DFT results

Within r2SCAN+D3(BJ), Mo2Se3Te in Pm is found to have a cell parameter a of 6.095 Å, a lattice parameter b of 3.318 Å and a c-axis length of 6.623 Å. Within r2SCAN, a sulfur dopant on an oxygen site (next to 6 Ba) in Ba3NiO5 in I4/mcm (sublattice concentration 1/20) is found to have a cell parameter a of 7.425 Å, a c-axis length of 11.58 Å, an average of the 6 shortest interatomic distances from the doping site of 2.993 Å and a relative change in volume per atom of 4.209 %.